Formula, Space group, System, Functional, Defect formation energy [eV]
intermetallic TiTaW14, "Cmmm, orthorhombic", "neutral tungsten vacancy (site 5 of 6), 32-atom cell, from the pure elements", DFT (PBEsol), 4.5